DFT results

| compound | symmetry | case | theory | remark | result |
|---|---|---|---|---|---|
| aqueous cleavage of the Si-H bond of Si(OH)-H on an edge of a ten-atom cage cut from silicon and capped with H, as on a (100) face (a cluster model of silicon) by acid hydrolysis with H3O⁺ | - | microsolvated by 3 additional H2O, c(etchant) = 1 mol/L, direct path without an adduct | LC-ωPBE-D3(BJ)/SMD//B3LYP-D4 | this method missed its lab check; the change with temperature is unreliable; probably too high, as the hydronium must stay beside the bond | log₁₀(k_TST/s⁻¹) per bond (80 °C, [etchant] = 1 M) -5.7; log₁₀(k_TST/s⁻¹) per bond (160 °C, [etchant] = 1 M) -4.0 |
| amorphous In-Ga oxide (In:Ga = 1:1) | - | Ga atom (with a share of the trapped electrons; neighbours O at 1.88, 1.95 and 1.99 Å; nearest metal Ga at 2.55 Å; 1.69 Å from the defect) at an O vacancy (charge 0; the missing O was bonded to 1 In and 2 Ga; nearest metals Ga at 1.5 Å, Ga at 1.7 Å, In at 2.3 Å, In at 3.5 Å and In at 3.6 Å) | LAK ΔSCF on r2SCAN geometries | not checked against measurements; a learned potential made the glass | Ga 2p core-level shift (CLS) from the mean Ga binding energy in the pristine film -0.51 eV |
| adsorbed CF3C(O)CHC(CF2)OH → adsorbed CF2C(O)CHC(CF3)O + adsorbed H on η2-CuAl(001) with Al/Cu termination, lattice axes labelled so that b < c < a | - | - | rev-vdW-DF2 | not checked against measurements | energy change of the surface reaction, each species adsorbed on its own -0.82 eV |
| aluminum arsenide | F-43m | As substituting for Al at the Al core of a 90° Shockley partial, Burgers vector 1/6⟨112⟩, line along ⟨110⟩, glide plane (111), core structure: glide set, with the double-period reconstruction, one defect per 16.1 Å of line | HSE06 on r2SCAN geometries | the same calculation in r2SCAN missed its lab check in Si; includes the potential of a charged line, which depends on the cell | segregation energy from the bulk (charge state +1) to the dislocation core (charge state +2), Fermi level at mid-gap, sign chosen so that positive means attraction 2.10 eV; defect–dislocation interaction energy at defect charge q = +2, with attraction counted as positive 2.45 eV; defect–dislocation interaction energy at defect charge q = +1, with attraction counted as positive 1.93 eV |